Simulation summary

- Cl3 Cs3 I6 Sb2 (P$\bar{3}$m1), Mössbauer hyperfine parameters of 121Sb: r²SCAN+rVV10 Sb Mössbauer isomer shift with respect to InSb -8.23 mm/s, signed quadrupole coupling constant (QCC) of Sb 2.01 mm/s, zz component of the Sb electric-field-gradient tensor in its principal axis system -4.59 ×10²¹ V/m², asymmetry parameter of the electric field gradient at Sb 0.00
- Th2Ga2Te (R-3m): r²SCAN+rVV10 mean Bader effective charge Q$_B$ of Th 1.54 e, mean Bader effective charge Q$_B$ of Ga -0.88 e, mean Bader effective charge Q$_B$ of Te -1.32 e